At the SCAN level, B2 iron rhodium shows a net spin moment of 2.19 μB/atom. As measured, it has a saturation moment per atom of 1.85 μB (CsCl-type, polycrystal, 52.0 at.% Rh; high-temperature ferromagnetic phase, extrapolated to 0 K, magnetization).

According to PET-MAD-S 1.6 (machine-learned potential), a freestanding sheet of CaPb3I8 (under an in-plane biaxial strain of +0.75%) has an energy relative to the unstrained structure of 0.424 meV/atom and an average in-plane stress σ2D (+ tensile, − compressive) of 0.145 N/m.